Relaxed structures from a DFT study of the etch step (*Ge)3GeF + MeOH(g) → (*Ge)3Ge(OCH3) + HF(g) (MeOH replacing F) on Ge(111), with one F on each top Ge atom

They can include metastable forms and reference structures, such as a clean host or a free molecule. Learned potentials proposed many of the starting structures, and made any amorphous part.

A slab (CF9Ge54H13O), relaxed in r2SCAN+rVV10 with the first 27 atoms held:
78
Lattice="11.9997 0 0 -5.9999 10.3921 0 0 0 27.5" pbc="T T F"
H 0 0 6
H 4 0 6
H 8 0 6
H -2 3.464 6
H 2 3.464 6
H 6 3.464 6
H -4 6.928 6
H 0 6.928 6
H 4 6.928 6
Ge 0 0 7.541
Ge 4 0 7.541
Ge 8 0 7.541
Ge -2 3.464 7.541
Ge 2 3.464 7.541
Ge 6 3.464 7.541
Ge -4 6.928 7.541
Ge 0 6.928 7.541
Ge 4 6.928 7.541
Ge 0 2.309 8.358
Ge 4 2.309 8.358
Ge 8 2.309 8.358
Ge -2 5.773 8.358
Ge 2 5.773 8.358
Ge 6 5.773 8.358
Ge -4 9.237 8.358
Ge 0 9.237 8.358
Ge 4 9.237 8.358
Ge 0.001 2.306 10.791
Ge 4.002 2.321 10.799
Ge 8.003 2.307 10.794
Ge -1.994 5.764 10.797
Ge 2.007 5.769 10.805
Ge 5.991 5.764 10.799
Ge -3.99 9.232 10.773
Ge 0.011 9.235 10.797
Ge 4.003 9.238 10.791
Ge 2.006 1.143 11.577
Ge 6.002 1.155 11.612
Ge 10.003 1.152 11.622
Ge 0.01 4.61 11.63
Ge 8 4.616 11.613
Ge -1.995 8.079 11.595
Ge 2.013 8.078 11.63
Ge 6.013 8.083 11.576
Ge 3.996 4.62 11.679
Ge 1.988 1.179 14.004
Ge -2.037 8.104 14.037
Ge 5.973 8.079 14.001
Ge 10.011 1.148 14.076
Ge 5.996 1.151 14.062
Ge 0.001 4.619 14.089
Ge 8.001 4.623 14.062
Ge 2 8.082 14.089
Ge 3.989 4.624 14.165
Ge 3.973 0.02 14.781
Ge 7.999 0.004 14.81
Ge 6.013 3.456 14.816
Ge 9.996 3.462 14.81
Ge 7.969 6.94 14.78
Ge -0.04 6.951 14.756
Ge -5.975 10.376 14.779
Ge 1.98 3.445 14.877
Ge 4.006 6.954 14.877
F 3.979 0.004 16.518
F 1.862 2.939 16.541
F -2.001 3.477 16.55
F 7.986 6.945 16.518
F -0.08 6.975 16.523
F 4.391 7.313 16.538
F -5.949 10.355 16.514
F 1.989 10.388 16.55
F 6.03 3.444 16.56
O 2.266 5.626 16.637
H 1.464 6.09 16.922
H 3.876 4.691 17.503
C 2.978 5.216 17.825
H 2.362 4.538 18.413
H 3.268 6.091 18.405

A slab (CF9Ge54H13O), relaxed in r2SCAN+rVV10 with the first 27 atoms held:
78
Lattice="11.9997 0 0 -5.9999 10.3921 0 0 0 27.5" pbc="T T F"
H 0 0 6
H 4 0 6
H 8 0 6
H -2 3.464 6
H 2 3.464 6
H 6 3.464 6
H -4 6.928 6
H 0 6.928 6
H 4 6.928 6
Ge 0 0 7.541
Ge 4 0 7.541
Ge 8 0 7.541
Ge -2 3.464 7.541
Ge 2 3.464 7.541
Ge 6 3.464 7.541
Ge -4 6.928 7.541
Ge 0 6.928 7.541
Ge 4 6.928 7.541
Ge 0 2.309 8.358
Ge 4 2.309 8.358
Ge 8 2.309 8.358
Ge -2 5.773 8.358
Ge 2 5.773 8.358
Ge 6 5.773 8.358
Ge -4 9.237 8.358
Ge 0 9.237 8.358
Ge 4 9.237 8.358
Ge -0.001 2.314 10.796
Ge 4.008 2.315 10.797
Ge 8.003 2.309 10.794
Ge -2 5.771 10.791
Ge 2.002 5.776 10.804
Ge 6.006 5.772 10.791
Ge -3.996 9.243 10.773
Ge 0.015 9.229 10.798
Ge 3.991 9.229 10.798
Ge 6.006 1.148 11.612
Ge 10.002 1.148 11.612
Ge 2.005 1.153 11.594
Ge 0.001 4.624 11.628
Ge 4.007 4.625 11.63
Ge 8.004 4.615 11.621
Ge -2.002 8.086 11.578
Ge 6.011 8.087 11.577
Ge 2.004 8.07 11.677
Ge 2.005 1.101 14.035
Ge 5.988 8.049 14.002
Ge -1.981 8.051 14.003
Ge 6.001 1.142 14.06
Ge 10.011 1.142 14.06
Ge 0.005 4.611 14.086
Ge 4.004 4.607 14.088
Ge 8.005 4.621 14.074
Ge 2.005 8.059 14.161
Ge 8.008 0 14.813
Ge 2.004 3.405 14.754
Ge 6.01 3.448 14.808
Ge 10.003 3.449 14.808
Ge -3.995 6.944 14.777
Ge -1.988 10.347 14.779
Ge 6.003 10.345 14.779
Ge -0.021 6.908 14.875
Ge 4.032 6.904 14.876
F -1.979 3.44 16.547
F 2.006 3.355 16.52
F 6 3.437 16.548
F -3.992 6.972 16.512
F -0.517 7.053 16.539
F 4.537 7.054 16.537
F -1.998 10.354 16.517
F 6.019 10.356 16.516
F 8.011 0.016 16.557
O 2.011 6.06 16.628
H 2.008 5.135 16.915
H 2.016 7.923 17.493
C 2.012 6.883 17.816
H 1.111 6.697 18.398
H 2.909 6.69 18.402

A slab (CF8Ge54H12O), relaxed in r2SCAN+rVV10 with the first 27 atoms held:
76
Lattice="11.9997 0 0 -5.9999 10.3921 0 0 0 27.5" pbc="T T F"
H 0 0 6
H 4 0 6
H 8 0 6
H -2 3.464 6
H 2 3.464 6
H 6 3.464 6
H -4 6.928 6
H 0 6.928 6
H 4 6.928 6
Ge 0 0 7.541
Ge 4 0 7.541
Ge 8 0 7.541
Ge -2 3.464 7.541
Ge 2 3.464 7.541
Ge 6 3.464 7.541
Ge -4 6.928 7.541
Ge 0 6.928 7.541
Ge 4 6.928 7.541
Ge 0 2.309 8.358
Ge 4 2.309 8.358
Ge 8 2.309 8.358
Ge -2 5.773 8.358
Ge 2 5.773 8.358
Ge 6 5.773 8.358
Ge -4 9.237 8.358
Ge 0 9.237 8.358
Ge 4 9.237 8.358
Ge 0.004 2.311 10.794
Ge 4.001 2.303 10.791
Ge 8.001 2.31 10.793
Ge -1.997 5.772 10.795
Ge 2.004 5.772 10.794
Ge 6.001 5.772 10.794
Ge -4.001 9.231 10.797
Ge 0.005 9.232 10.795
Ge 4.004 9.237 10.792
Ge 2.002 1.149 11.614
Ge 6.004 1.15 11.609
Ge 10.004 1.155 11.609
Ge 0.005 4.619 11.619
Ge 4.004 4.609 11.606
Ge 8.003 4.618 11.618
Ge -1.996 8.08 11.618
Ge 2.01 8.08 11.617
Ge 5.998 8.078 11.622
Ge 4.007 4.611 14.047
Ge 2.005 1.155 14.065
Ge 6.003 1.154 14.057
Ge 10.005 1.16 14.056
Ge 0.009 4.623 14.071
Ge 8.002 4.623 14.069
Ge -1.998 8.077 14.069
Ge 2.029 8.075 14.065
Ge 5.974 8.071 14.073
Ge -1.993 3.468 14.806
Ge 2.012 3.463 14.808
Ge 6.004 3.46 14.805
Ge 0.018 6.939 14.802
Ge 7.991 6.936 14.807
Ge -5.996 10.386 14.79
Ge -1.993 10.388 14.804
Ge 2.006 10.39 14.787
Ge 3.999 6.879 14.868
F 8.011 0.008 16.53
F 2.01 3.449 16.544
F 6.01 3.441 16.541
F -1.989 3.451 16.543
F 7.991 6.941 16.545
F 0.058 6.955 16.542
F -1.984 10.387 16.542
F 5.988 10.377 16.534
O 3.996 6.628 16.612
H 4.452 8.551 17.327
H 2.726 8.089 17.404
C 3.753 7.727 17.501
H 3.903 7.345 18.509

A slab (CF8Ge54H12O), relaxed in r2SCAN+rVV10 with the first 27 atoms held:
76
Lattice="11.9997 0 0 -5.9999 10.3921 0 0 0 27.5" pbc="T T F"
H 0 0 6
H 4 0 6
H 8 0 6
H -2 3.464 6
H 2 3.464 6
H 6 3.464 6
H -4 6.928 6
H 0 6.928 6
H 4 6.928 6
Ge 0 0 7.541
Ge 4 0 7.541
Ge 8 0 7.541
Ge -2 3.464 7.541
Ge 2 3.464 7.541
Ge 6 3.464 7.541
Ge -4 6.928 7.541
Ge 0 6.928 7.541
Ge 4 6.928 7.541
Ge 0 2.309 8.358
Ge 4 2.309 8.358
Ge 8 2.309 8.358
Ge -2 5.773 8.358
Ge 2 5.773 8.358
Ge 6 5.773 8.358
Ge -4 9.237 8.358
Ge 0 9.237 8.358
Ge 4 9.237 8.358
Ge 0.003 2.307 10.794
Ge 4.001 2.312 10.795
Ge 8.005 2.304 10.793
Ge -1.994 5.77 10.792
Ge 2.005 5.772 10.792
Ge 6.005 5.769 10.791
Ge -4.002 9.235 10.794
Ge -0.001 9.238 10.789
Ge 4.003 9.233 10.792
Ge 10.006 1.148 11.616
Ge 2.004 1.152 11.615
Ge 6.002 1.154 11.611
Ge 0.008 4.616 11.615
Ge 4.007 4.621 11.619
Ge 8.008 4.613 11.608
Ge -1.998 8.08 11.608
Ge 1.999 8.083 11.602
Ge 6.002 8.074 11.616
Ge 2.003 8.081 14.041
Ge 6.009 1.15 14.058
Ge 10.012 1.143 14.066
Ge 2.006 1.155 14.065
Ge 0.015 4.616 14.064
Ge 4.014 4.646 14.068
Ge 8.015 4.61 14.054
Ge -1.99 8.08 14.054
Ge 5.99 8.06 14.063
Ge -1.983 3.455 14.8
Ge 2.026 3.467 14.801
Ge 6.007 3.461 14.784
Ge -3.99 6.923 14.782
Ge 0.011 6.928 14.8
Ge -5.985 10.37 14.798
Ge -1.992 10.388 14.799
Ge 2.007 10.383 14.801
Ge 3.971 6.951 14.863
F 7.995 0.001 16.537
F -1.981 3.455 16.537
F 2.044 3.468 16.54
F 6.014 3.471 16.528
F -3.99 6.913 16.525
F -0.005 6.931 16.535
F 6.015 10.331 16.538
F -1.993 10.378 16.537
O 3.739 7.08 16.604
H 5.005 5.588 17.363
H 5.669 7.247 17.409
C 4.763 6.644 17.511
H 4.358 6.778 18.513

A slab (CF8Ge54H12O), relaxed in r2SCAN+rVV10 with the first 27 atoms held:
76
Lattice="11.9997 0 0 -5.9999 10.3921 0 0 0 27.5" pbc="T T F"
H 0 0 6
H 4 0 6
H 8 0 6
H -2 3.464 6
H 2 3.464 6
H 6 3.464 6
H -4 6.928 6
H 0 6.928 6
H 4 6.928 6
Ge 0 0 7.541
Ge 4 0 7.541
Ge 8 0 7.541
Ge -2 3.464 7.541
Ge 2 3.464 7.541
Ge 6 3.464 7.541
Ge -4 6.928 7.541
Ge 0 6.928 7.541
Ge 4 6.928 7.541
Ge 0 2.309 8.358
Ge 4 2.309 8.358
Ge 8 2.309 8.358
Ge -2 5.773 8.358
Ge 2 5.773 8.358
Ge 6 5.773 8.358
Ge -4 9.237 8.358
Ge 0 9.237 8.358
Ge 4 9.237 8.358
Ge 0.001 2.305 10.793
Ge 4.005 2.312 10.796
Ge 8.002 2.307 10.795
Ge -2.001 5.772 10.794
Ge 2.001 5.771 10.792
Ge 6.001 5.773 10.794
Ge -3.994 9.237 10.791
Ge 0.007 9.233 10.796
Ge 4.001 9.234 10.794
Ge 10.002 1.149 11.618
Ge 2.006 1.153 11.609
Ge 6.005 1.15 11.617
Ge 0.001 4.614 11.608
Ge 4.002 4.621 11.618
Ge 8.001 4.616 11.618
Ge -1.994 8.08 11.616
Ge 2.007 8.075 11.621
Ge 6.007 8.084 11.607
Ge 6.003 8.079 14.048
Ge 2.003 1.144 14.056
Ge 6.009 1.144 14.068
Ge 9.999 1.142 14.069
Ge -0.003 4.608 14.055
Ge 3.997 4.633 14.066
Ge 7.996 4.613 14.069
Ge -1.999 8.073 14.067
Ge 2.028 8.053 14.071
Ge 2.004 3.454 14.786
Ge 5.99 3.457 14.799
Ge 9.999 3.453 14.804
Ge 0.01 6.919 14.79
Ge 7.997 6.924 14.808
Ge -5.993 10.382 14.804
Ge -1.994 10.384 14.804
Ge 2.004 10.364 14.807
Ge 4.045 6.933 14.871
F 0.024 0.001 16.54
F -1.985 3.46 16.542
F 1.999 3.454 16.529
F 5.963 3.48 16.54
F -3.988 6.923 16.544
F 0.033 6.903 16.534
F -1.993 10.389 16.542
F 2.005 10.354 16.545
O 4.257 7.063 16.615
H 2.396 6.402 17.339
H 3.717 5.198 17.396
C 3.468 6.257 17.503
H 3.717 6.581 18.512

A slab (CF8Ge54H12O), relaxed in r2SCAN+rVV10 with the first 27 atoms held:
76
Lattice="11.9997 0 0 -5.9999 10.3921 0 0 0 27.5" pbc="T T F"
H 0 0 6
H 4 0 6
H 8 0 6
H -2 3.464 6
H 2 3.464 6
H 6 3.464 6
H -4 6.928 6
H 0 6.928 6
H 4 6.928 6
Ge 0 0 7.541
Ge 4 0 7.541
Ge 8 0 7.541
Ge -2 3.464 7.541
Ge 2 3.464 7.541
Ge 6 3.464 7.541
Ge -4 6.928 7.541
Ge 0 6.928 7.541
Ge 4 6.928 7.541
Ge 0 2.309 8.358
Ge 4 2.309 8.358
Ge 8 2.309 8.358
Ge -2 5.773 8.358
Ge 2 5.773 8.358
Ge 6 5.773 8.358
Ge -4 9.237 8.358
Ge 0 9.237 8.358
Ge 4 9.237 8.358
Ge 0.002 2.307 10.795
Ge 4 2.312 10.795
Ge 8.004 2.305 10.793
Ge -1.994 5.771 10.793
Ge 2.004 5.772 10.793
Ge 6.004 5.772 10.792
Ge -4.002 9.235 10.796
Ge -0.001 9.237 10.79
Ge 4.003 9.234 10.793
Ge 10.005 1.149 11.617
Ge 2.004 1.152 11.616
Ge 6.002 1.153 11.61
Ge 0.007 4.616 11.617
Ge 4.007 4.621 11.618
Ge 8.006 4.615 11.608
Ge -1.998 8.081 11.611
Ge 1.999 8.083 11.603
Ge 6.001 8.076 11.62
Ge 2.002 8.081 14.042
Ge 6.008 1.148 14.057
Ge 10.01 1.145 14.068
Ge 2.003 1.151 14.067
Ge 0.014 4.615 14.068
Ge 4.012 4.641 14.066
Ge 8.012 4.612 14.055
Ge -1.991 8.078 14.059
Ge 5.984 8.059 14.069
Ge -1.987 3.456 14.802
Ge 2.024 3.463 14.801
Ge 6.007 3.459 14.785
Ge -3.994 6.925 14.785
Ge 0.012 6.927 14.804
Ge -1.993 10.388 14.8
Ge 2.007 10.383 14.803
Ge 6.011 10.37 14.803
Ge 3.965 6.944 14.865
F -1.994 3.46 16.539
F 2.054 3.477 16.541
F 6.016 3.458 16.528
F 0.001 6.93 16.54
F 8.004 6.916 16.528
F -1.988 10.387 16.537
F 1.997 10.39 16.539
F 6.016 10.35 16.542
O 3.735 7.077 16.607
H 4.64 5.365 17.409
H 5.669 6.828 17.382
C 4.651 6.453 17.519
H 4.309 6.713 18.519

A slab (CF8Ge54H12O), relaxed in r2SCAN+rVV10 with the first 27 atoms held:
76
Lattice="11.9997 0 0 -5.9999 10.3921 0 0 0 27.5" pbc="T T F"
H 0 0 6
H 4 0 6
H 8 0 6
H -2 3.464 6
H 2 3.464 6
H 6 3.464 6
H -4 6.928 6
H 0 6.928 6
H 4 6.928 6
Ge 0 0 7.541
Ge 4 0 7.541
Ge 8 0 7.541
Ge -2 3.464 7.541
Ge 2 3.464 7.541
Ge 6 3.464 7.541
Ge -4 6.928 7.541
Ge 0 6.928 7.541
Ge 4 6.928 7.541
Ge 0 2.309 8.358
Ge 4 2.309 8.358
Ge 8 2.309 8.358
Ge -2 5.773 8.358
Ge 2 5.773 8.358
Ge 6 5.773 8.358
Ge -4 9.237 8.358
Ge 0 9.237 8.358
Ge 4 9.237 8.358
Ge 0.005 2.311 10.794
Ge 4.003 2.304 10.79
Ge 8.002 2.311 10.793
Ge -1.998 5.772 10.795
Ge 2.004 5.771 10.793
Ge 6.001 5.773 10.794
Ge -4.001 9.232 10.796
Ge 0.005 9.231 10.794
Ge 4.003 9.237 10.791
Ge 2.005 1.149 11.612
Ge 6.005 1.149 11.609
Ge 10.004 1.155 11.606
Ge 0.005 4.619 11.618
Ge 4.005 4.61 11.606
Ge 8.003 4.619 11.619
Ge -1.996 8.08 11.617
Ge 2.01 8.079 11.614
Ge 5.998 8.079 11.623
Ge 4.006 4.615 14.046
Ge 2.01 1.158 14.06
Ge 6.005 1.155 14.056
Ge 10.005 1.161 14.052
Ge 0.009 4.624 14.069
Ge 8.001 4.624 14.071
Ge -1.998 8.077 14.067
Ge 2.029 8.073 14.06
Ge 5.974 8.076 14.073
Ge 0.007 0.001 14.785
Ge -1.993 3.467 14.804
Ge 2.012 3.465 14.805
Ge 6.002 3.461 14.803
Ge 0.018 6.939 14.799
Ge 7.99 6.938 14.804
Ge -1.99 10.388 14.801
Ge 2.008 10.388 14.783
Ge 3.999 6.883 14.867
F -0.002 0.004 16.528
F -1.986 3.441 16.541
F 2.008 3.443 16.541
F 6.004 3.437 16.539
F 7.981 6.946 16.544
F 0.055 6.953 16.539
F -1.976 10.383 16.539
F 2.023 10.382 16.526
O 3.997 6.626 16.61
H 4.609 8.521 17.289
C 3.876 7.74 17.508
H 2.869 8.163 17.471
H 4.067 7.35 18.506
